{"compound": "monoclinic Ga2MgSe2Te2", "space_group": "C2", "method": "BEEF-vdW", "hole mass (harmonic mean over directions) [m_e]": 0.315, "shear modulus (Hill average) [GPa]": 16.82, "Young's modulus (Hill average) [GPa]": 42.32, "Poisson's ratio (Hill average)": 0.258, "longitudinal speed of sound in a polycrystal [km/s]": 3.379}
{"compound": "orthorhombic InSbS3", "space_group": "Cmc21", "system": "-1.2% [010] uniaxial strain", "method": "PET-OMat-S+D3(BJ) (machine-learned potential)", "volume [Å³/atom]": 23.2}
{"compound": "orthorhombic InTiSc", "space_group": "Cmcm", "method": "HISS", "net magnetic moment [μB/atom]": 0.68}
{"compound": "AgAl5", "space_group": "Pmmm", "method": "PBEsol", "volume [Å³/atom]": 16.3}